Ta2O5 [Pmmn], -0.5% uniaxial strain along [001]; PBE; m$_e$* 0.44 m0
MgAl2ZrO6 [Pmma], Pmma order with 67% unlike pairs; PBEsol (remark: doubtful); m$_e$* 1.15 m0